{"formula": "ReCl₅·(CH₃)₃CNH₂ adduct preceding gas-phase protolysis to Re((CH₃)₃CNH)Cl₄ and HCl", "case": "multiplicity = 3", "xc": "ωB97X-V", "Re-Cl bond length (bond that breaks during the reaction) [Å]": 2.27, "rhenium-chlorine bond order from Mayer analysis for the bond that the reaction breaks": 1.09, "H-N bond length (bond that breaks during the reaction) [Å]": 1.02, "hydrogen-nitrogen bond order from Mayer analysis for the bond that the reaction breaks": 0.95, "distance between the Re and N atoms that become bonded in the reaction [Å]": 2.25, "Mayer bond order of the Re–N bond formed in the reaction": 0.47}